First-principles data

amorphous InGaZnO_x (In/Ga/Zn molar ratio 3/1/1), O atom (bonded to 2 In, 1 Ga and 1 Zn at 1.97 to 2.35 Å), defect-free, quenched sample 6; r2SCAN with semicore states (remark: such values missed their lab check; a learned potential made the glass); C_Q (e²qQ/h) of ¹⁷O: -4.16 MHz
HfZrO4 (Pc), Al on Zr's site next to a vacancy of O, polar orthorhombic phase, Hf and Zr in alternate (001) planes, charge 0, spin 1/2, on the O site with 2 Hf and 2 Zr at a mean 2.19 Å, about C1 symmetry, nucleus: O with 2 Hf at 2.11 to 2.19 Å and 2 Zr at 2.19 to 2.36 Å, 4.11 Å from the atom with the most spin; r2SCAN on HSE06 geometries (remark: the sign means little, as η is near 1); C_Q(¹⁷O): 1.28 MHz
(0001)-oriented α-quartz SiO2 with 2 Cl in place of each of 7.0 O atoms per nm² of its originally bare, siloxane-bridged surface, reaction O(surface) + 2 HCl(g) → 2 Cl(surface) + H2O(g), 1.44 nm² cell; RPA@PBEsol//r2SCAN+rVV10 (remark: not checked against measurements; a rebuilt layer, which a real surface needn't reach); ΔE_r averaged over coverage from 0 to this value: 0.07 eV
monoclinic HfO2 (P21/c), Ca on Hf's site next to F on O's site, in its lowest form at each charge; HSE06 (remark: not checked against measurements); charge-state -1 relaxation volume, Fermi level pinned to the valence band edge: 7.6 Å3; defect relaxation volume in charge state -1 at E_F = E_CBM: 7.5 Å3; ∂E^f/∂ε_biax, (001) plane, tensile ε > 0, q = -1, E_F = VBM: -152 meV/%; rate of change of formation energy with axial tensile strain, stress applied along [100] only, charge -1, electron chemical potential at the valence band maximum: -90 meV/%